At the r2SCAN meta-GGA level, Nb2Hf2C3 (C2/m, No. 12) shows a mass per unit volume of 10.24 g/cc, a formation energy ΔEcp relative to the most competing phases of 20 meV/atom and a total DOS at the Fermi energy of 0.30 per eV per atom. At the r2SCAN meta-GGA level, RuTi2O (P-6m2, No. 187) shows a mass per unit volume of 7.16 g/cc, a formation energy ΔEcp relative to the most competing phases of 351 meV/atom, an atomisation energy per atom of 6.10 eV/atom and a total DOS at the Fermi energy of 0.77 per eV per atom. According to r2SCAN meta-GGA, Zn3PtO5 (C2/m) has a mass per unit volume of 8.07 g/cc, a formation energy ΔEcp relative to the most competing phases of 89 meV/atom and an atomisation energy per atom of 3.93 eV/atom. According to r²SCAN+rVV10, Nb2O4(SeO3) (Cc) (no spin) has a mass per unit volume of 5.02 g/cc and an atomisation energy per atom of 5.85 eV/atom.